{"compound": "Cr4GeSe8", "space_group": "F-43m, cubic", "system": "neutral vacant Cr site, cell size N_atoms = 26", "method": "LDA", "N(E) within ~0.4 eV of E_F [states/eV per atom]": 0.346, "spin polarization near the Fermi level [%]": 65.73, "total magnetic moment per cell [Bohr magnetons]": 16.84, "largest atomic spin magnetic moment [Bohr magnetons]": 3.066}